Simulation summary

When the reaction Si-OH + HBr → Si-Br + H2O of one molecule with one Si-OH bond in SiO2 glass with six Si atoms per OH group (represented by Si36O75H6) (local geometry of one 1.61 Å bond selected for an energetically low transition state: target Si linked to 4 O, outgoing O to 1 H and 1 Si at 125° relative to the reacting bond) is calculated with PBE0-D3(BJ) on r2SCAN+rVV10 geometries (remark: the glass is a bond-switching model), the calculated gap of the cell at Γ (before the molecule comes) is 8.26 eV, the calculated gap of the cell at Γ (with the molecule beside it, before it reacts) is 6.77 eV and the calculated gap of the cell at Γ (in the product) is 7.40 eV.

When SiH2Cl2 on an AlN(0001) slab with OH on three out of four top Al atoms and H2O on the others (non-dissociative adsorption, θ = 1.00 nm⁻²) is calculated with r2SCAN+rVV10 (remark: the slab has an unscreened polarization field; the surface is metastable, as it has a lower form; at best metastable, as a reacted form is lower in r2SCAN+rVV10; a bond of the surface opens), the shortest bond from adsorbate Si to surface O is 1.63 Å, the shortest hydrogen bond (O-H···Cl, from the surface's H to the acceptor) is 2.13 Å, the largest change in Si-Cl bond length on adsorption is 0.242 Å and the largest change in Si-H bond length on adsorption is 0.026 Å.

We ran r2SCAN+rVV10 on BF3 bound to hydroxylated bixbyite-phase In2O3(111), areal density of bridging OH 3.4/nm² (non-dissociative adsorption, θ = 0.56 nm⁻²) and found that its shortest bond from adsorbate F to surface In is 2.27 Å, its shortest bond from adsorbate B to surface O is 1.46 Å and its largest change in B-F bond length on adsorption is 0.177 Å.

When an O atom (bonded to 2 Ga and 2 Zn; to 1 Ga and 2 Zn without the defect; 2.82 Å from the defect) at interstitial H (charge -1; as H on metal; nearest metals Ga at 1.6 Å, Ga at 2.5 Å, Zn at 2.7 Å, Ga at 2.8 Å and Zn at 3.0 Å) in amorphous Ga-Zn-O with Ga:Zn = 1:1 is calculated with LAK on r2SCAN geometries (remark: such values missed their lab check; a learned potential made the glass; usually not the lowest form at this charge; includes a lasting rearrangement of the glass), the quadrupole coupling C_Q of ¹⁷O is 3.82 MHz.